With r2SCAN+rVV10, we obtain for Mg1 Se4 V2 [#15] a largest atomic magnetic moment of 1.85 Bohr magnetons, a net magnetization of 0.32 T, an absolute DOS spin polarization at EF of 100 % and an energy of the lowest non-ferromagnetic order relative to the ferromagnetic state of 7 meV per magnetic atom.

With r²SCAN, we obtain for ReFeNi2 [P-1] (remark: the magnetic order is undecided) a largest atomic magnetic moment of 3.02 Bohr magnetons, a net magnetization of 0.88 T, an absolute DOS spin polarization at EF of 27 % and an energy of the lowest non-ferromagnetic order relative to the ferromagnetic state of 0.0 meV per magnetic atom.

Calculations on Ba2 Bi1 Co1 O5 [#62] with r2SCAN+U yield a largest atomic magnetic moment of 2.67 Bohr magnetons, a net magnetization of 0.00 T and an energy of the lowest non-ferromagnetic order relative to the ferromagnetic state of -3 meV per magnetic atom.

Calculations on Mo1 O4 Sb1 [#33] with r2SCAN+U (remark: the magnetic order is undecided) yield a largest atomic magnetic moment of 0.51 Bohr magnetons, a net magnetization of 0.14 T and an energy of the lowest non-ferromagnetic order relative to the ferromagnetic state of 0.0 meV per magnetic atom.

Calculations on C1 Ga2 Mn2 [#194] with r²SCAN (remark: the magnetic order is undecided) yield a largest atomic magnetic moment of 2.35 Bohr magnetons, a net magnetization of 0.85 T, an absolute DOS spin polarization at EF of 20 % and an energy of the lowest non-ferromagnetic order relative to the ferromagnetic state of 2 meV per magnetic atom.

Calculations on Mn4 Si5 V2 [#72] with r²SCAN yield a largest atomic magnetic moment of 2.29 Bohr magnetons, a net magnetization of 0.00 T, an absolute DOS spin polarization at EF of 0.00 % and an energy of the lowest non-ferromagnetic order relative to the ferromagnetic state of -12 meV per magnetic atom.

With r2SCAN+rVV10, we obtain for In1 S4 Ta1 [#1] a largest atomic magnetic moment of 0.32 Bohr magnetons, a net magnetization of 0.00 T, an absolute DOS spin polarization at EF of 0.00 % and an energy of the lowest non-ferromagnetic order relative to the ferromagnetic state of -27 meV per magnetic atom.

Calculations on La2Fe3Ga9 [Cmcm] with r²SCAN yield a largest atomic magnetic moment of 2.49 Bohr magnetons, a net magnetization of 0.00 T, an absolute DOS spin polarization at EF of 0.00 % and an energy of the lowest non-ferromagnetic order relative to the ferromagnetic state of -128 meV per magnetic atom.

Calculations on Ge1 Hf6 V2 [#187] with r²SCAN yield a largest atomic magnetic moment of 1.86 Bohr magnetons, a net magnetization of 0.00 T, an absolute DOS spin polarization at EF of 0.00 % and an energy of the lowest non-ferromagnetic order relative to the ferromagnetic state of -62 meV per magnetic atom.

With r2SCAN+rVV10, we obtain for Ca1 Cd1 O3 Te1 V1 [#4] (remark: the magnetic order is undecided) a largest atomic magnetic moment of 0.84 Bohr magnetons, a net magnetization of 0.05 T, an absolute DOS spin polarization at EF of 68 % and an energy of the lowest non-ferromagnetic order relative to the ferromagnetic state of -8 meV per magnetic atom.

With r²SCAN, we obtain for O3 Rh4 [#141] (remark: the magnetic order is undecided) a largest atomic magnetic moment of 0.10 Bohr magnetons, a net magnetization of 0.05 T, an absolute DOS spin polarization at EF of 10 % and an energy of the lowest non-ferromagnetic order relative to the ferromagnetic state of 0.0 meV per magnetic atom.

With r²SCAN, we obtain for Cr3 Ge1 Y2 [#5] a largest atomic magnetic moment of 3.37 Bohr magnetons, a net magnetization of 0.00 T, an absolute DOS spin polarization at EF of 0.00 % and an energy of the lowest non-ferromagnetic order relative to the ferromagnetic state of -335 meV per magnetic atom.

Calculations on As3 Cr3 La1 [#1] with r2SCAN+rVV10 yield a largest atomic magnetic moment of 3.23 Bohr magnetons, a net magnetization of 0.14 T and an absolute DOS spin polarization at EF of 13 %.

Calculations on O5 Ru1 Ta1 [#2] with r2SCAN+rVV10 yield a largest atomic magnetic moment of 1.07 Bohr magnetons and a net magnetization of 0.00 T.

With r²SCAN, we obtain for Al12 Na9 Ni7 O36 [#12] (remark: the magnetic order is undecided) a largest atomic magnetic moment of 0.89 Bohr magnetons, a net magnetization of 0.02 T and an energy of the lowest non-ferromagnetic order relative to the ferromagnetic state of 0.0 meV per magnetic atom.

Calculations on Ti4Mn4H [I4/mmm] with r²SCAN yield a largest atomic magnetic moment of 2.64 Bohr magnetons, a net magnetization of 0.44 T, an absolute DOS spin polarization at EF of 51 % and an energy of the lowest non-ferromagnetic order relative to the ferromagnetic state of 83 meV per magnetic atom.

Calculations on Fe1 Hf1 Ni1 O5 [#33] with r2SCAN+U yield a largest atomic magnetic moment of 3.87 Bohr magnetons, a net magnetization of 0.00 T and an energy of the lowest non-ferromagnetic order relative to the ferromagnetic state of -63 meV per magnetic atom.

With r²SCAN, we obtain for Cu2IrO4 [P2/m] a largest atomic magnetic moment of 0.57 Bohr magnetons, a net magnetization of 0.00 T, an absolute DOS spin polarization at EF of 0.00 % and an energy of the lowest non-ferromagnetic order relative to the ferromagnetic state of -51 meV per magnetic atom.

Calculations on Co1 Ge1 Mn3 [#198] with r²SCAN (remark: the magnetic order is undecided) yield a largest atomic magnetic moment of 3.73 Bohr magnetons, a net magnetization of 1.10 T, an absolute DOS spin polarization at EF of 9 % and an energy of the lowest non-ferromagnetic order relative to the ferromagnetic state of -18 meV per magnetic atom.

Calculations on Cu1 Fe1 O5 Sc2 [#187] with r2SCAN+U yield a largest atomic magnetic moment of 3.76 Bohr magnetons and an energy of the lowest non-ferromagnetic order relative to the ferromagnetic state of -246.6 meV per magnetic atom.

Calculations on Ir2 Ni1 O5 [#12] with r2SCAN+U (remark: the magnetic order is undecided) yield a largest atomic magnetic moment of 1.65 Bohr magnetons, a net magnetization of 0.05 T, an absolute DOS spin polarization at EF of 2 % and an energy of the lowest non-ferromagnetic order relative to the ferromagnetic state of -88 meV per magnetic atom.

Calculations on Ga2 O6 Ru1 [#14] with r²SCAN yield a largest atomic magnetic moment of 0.50 Bohr magnetons, a net magnetization of 0.00 T and an energy of the lowest non-ferromagnetic order relative to the ferromagnetic state of -37 meV per magnetic atom.

With r²SCAN, we obtain for Cu2 Fe1 S3 [#44] a largest atomic magnetic moment of 3.33 Bohr magnetons, a net magnetization of 0.00 T, an absolute DOS spin polarization at EF of 0.00 % and an energy of the lowest non-ferromagnetic order relative to the ferromagnetic state of -39 meV per magnetic atom.

Calculations on As2 Ba2 Be1 Mn2 Te2 [#115] with r2SCAN+rVV10 yield a largest atomic magnetic moment of 3.92 Bohr magnetons, a net magnetization of 0.00 T and an energy of the lowest non-ferromagnetic order relative to the ferromagnetic state of -453 meV per magnetic atom.

Calculations on Ge1 In2 Ni1 O6 [#33] with r2SCAN+U yield a largest atomic magnetic moment of 1.67 Bohr magnetons, a net magnetization of 0.00 T and an energy of the lowest non-ferromagnetic order relative to the ferromagnetic state of -1 meV per magnetic atom.

With r²SCAN, we obtain for Pt3RhO5 [P-3m1] (remark: the magnetic order is undecided) a largest atomic magnetic moment of 0.16 Bohr magnetons, a net magnetization of 0.04 T and an absolute DOS spin polarization at EF of 65 %.

Calculations on Cr1 Mo1 N2 [#2] with r²SCAN yield a largest atomic magnetic moment of 2.16 Bohr magnetons, a net magnetization of 0.00 T and an energy of the lowest non-ferromagnetic order relative to the ferromagnetic state of -290 meV per magnetic atom.

With r²SCAN, we obtain for Co5 Mg1 Ni4 Y2 [#160] (remark: the magnetic order is undecided) a largest atomic magnetic moment of 1.88 Bohr magnetons, a net magnetization of 0.61 T, an absolute DOS spin polarization at EF of 57 % and an energy of the lowest non-ferromagnetic order relative to the ferromagnetic state of 1 meV per magnetic atom.

With r²SCAN, we obtain for Mg2 O3 Zr1 [#157] a largest atomic magnetic moment of 0.31 Bohr magnetons, a net magnetization of 0.00 T, an absolute DOS spin polarization at EF of 0.00 % and an energy of the lowest non-ferromagnetic order relative to the ferromagnetic state of -6 meV per magnetic atom.

Calculations on Cu1 Ga2 O4 [#51] with r2SCAN+U yield a largest atomic magnetic moment of 0.69 Bohr magnetons, a net magnetization of 0.00 T and an energy of the lowest non-ferromagnetic order relative to the ferromagnetic state of -27 meV per magnetic atom.

With r2SCAN+rVV10, we obtain for CsRbCu4F12 [Pmn21] a largest atomic magnetic moment of 1.00 Bohr magnetons, a net magnetization of 0.00 T and an energy of the lowest non-ferromagnetic order relative to the ferromagnetic state of -40 meV per magnetic atom.

With r2SCAN+rVV10, we obtain for Al1 Fe1 Sb1 [#156] (remark: the magnetic order is undecided) a largest atomic magnetic moment of 2.94 Bohr magnetons, a net magnetization of 0.45 T, an absolute DOS spin polarization at EF of 9 % and an energy of the lowest non-ferromagnetic order relative to the ferromagnetic state of 0.0 meV per magnetic atom.